First-principles data

CuAu-I ordered GaInAs₂ [P4̄m2], Hᵢ-V_As associate, chemically ordered alloy, most stable configuration at every charge state by HSE06 (remark: not checked against measurements) → relaxation volume ΔV_rel of the 0 charge state -9.2 Å3, strain derivative of the formation energy in charge state 0 under tensile biaxial strain in the (001) plane 101 meV/%, strain coefficient of the formation energy (tension positive) for uniaxial loading along [100] of the tetragonal cell with free lateral relaxation, most negative or least positive over orientations, charge 0 -32 meV/%, formation energy change per unit tensile strain under uniaxial stress along [100] (tetragonal axes), highest value over orientations, q = 0 131 meV/%
amorphous ternary oxide containing gallium and zinc in a mole ratio of 1 to 2, Ga atom (bonded to 4 O; 2.46 Å from the defect) at interstitial H (charge +1; as a hydroxyl; nearest metals Zn at 2.3 Å, Zn at 2.4 Å, Ga at 2.5 Å, Zn at 2.5 Å and Zn at 2.6 Å) by r2SCAN (remark: not checked against measurements; a learned potential made the glass; without the cell's charged background, about 0.2 eV higher per unit of positive charge; with the core hole its sign may differ) → initial-state contribution to the Ga 1s binding energy shift from the average over Ga atoms in the defect-free film 0.37 eV, Ga 1s BE shift (initial state only, same atom, defective minus pristine) 0.14 eV
Zr7As4 [C2/m], r2SCAN structure, axes b < c < a by PBEsol → product of bulk resistivity and electron mean free path ρ_0λ (constant λ, conductivity averaged over directions) 27.8 ×10⁻¹⁶ Ω m²
gaseous GaF(NMe2)2 by r²SCAN+rVV10 → ΔE_dim per dimer, negative when the dimer is bound -2.29 eV
zinc-blende AlAs [F-43m], vacancy on As's site, charge +1, no free-carrier scattering by r²SCAN + T-matrix and Boltzmann transport (remark: this method missed its lab check on dopants that give free carriers; the defect's scattering is probably a little low; a lower structure may have been missed; this charge state may not be the stable one; rough, as an atom is too loosely held to be harmonic) → critical defect concentration for a 10% drop in κ_L at room temperature 9.6e+17 cm⁻³, critical defect concentration for a 50% drop in κ_L at room temperature 1.6e+19 cm⁻³
rearranged, otherwise clean β-Ga₂O₃(010) slab with HBr adsorbed at an areal density of 5.1 nm⁻², reaction HBr(g) → HBr(surface, split or whole), 1.37 nm² surface cell by r²SCAN+rVV10 (remark: not checked against measurements; a rebuilt layer, which a real surface needn't reach) → average reaction energy from zero to this coverage -2.37 eV, mean ΔE_rxn from 2.9 nm⁻² up to this coverage -2.09 eV
InGaZnO₄ with an amorphous structure, In atom (bonded to 5 O and 1 H; to 6 O without the defect; 2.32 Å from the defect) at an O vacancy holding two H (charge +2; as one H on metal and a hydroxyl; the missing O was bonded to 3 In and 1 Zn; nearest metals In at 1.8 Å, Zn at 2.0 Å, In at 2.4 Å, In at 2.6 Å and Ga at 3.5 Å) by LAK on r²SCAN geometries (remark: such values missed their lab check, which had only other elements; a learned potential made the glass; includes a lasting rearrangement of the glass) → ¹¹⁵In quadrupolar coupling constant C_Q -193 MHz
CH₃OH(a) → CH₂OH(a) + H(a) on the Rh(211) facet by optB88-vdW//rev-vdW-DF2 (remark: the same calculation in rev-vdW-DF2 missed its lab check) → E_TS − E_IS, with the adsorbed reactant as initial state 0.57 eV, energy of the activated complex relative to the reactant in the gas phase -0.28 eV